* Ag, (0001) film, about 14 Å thick, with Ti for the outermost Ag: PBE+rVV10L electron work function 4.5 eV